Simulation summary

1. unsaturated bond on a Ga atom bonded to three N atoms, close to the interface of SiO<sub>2</sub> on the polar faces of Al<sub>0.25</sub>Ga<sub>0.75</sub>N, 0.6 Å into the Al0.25Ga0.75N from interface 1, the metal face, (0001), of Al0.25Ga0.75N against SiO2, total charge 0, reaction: among the atoms of Ga-H + HF, a step that breaks Ga-H and O-H and forms Al-F, Ga-O, Ga-O and H-H: HSE06 hybrid DFT (remark: one path at one site in one model; a more direct path may be much lower; may include a change elsewhere in the stack; more than one step, with one saddle converged; not checked against measurements) E(TS) w.r.t. isolated passivated site (q = 0) + gas-phase HF -0.19 eV
2. As dangling bond backed by one As atom, one Ga atom and one In atom near the Al<sub>2</sub>O<sub>3</sub> interface with the As-terminated (001) face of In<sub>0.5</sub>Ga<sub>0.5</sub>As, 1.4 Å into the In0.5Ga0.5As from interface 2, the lower As-terminated (001) face of In0.5Ga0.5As against Al2O3, total charge 0, reaction: among the atoms of As-H + HF, a step that breaks As-H, As-H and Al-F and forms As-F and H-H: HISS (remark: one path at one site in one model; a more direct path may be much lower; an end point may not be fully relaxed; more than one step, with one saddle converged; not checked against measurements) E(TS) w.r.t. isolated passivated site (q = 0) + gas-phase HF 0.96 eV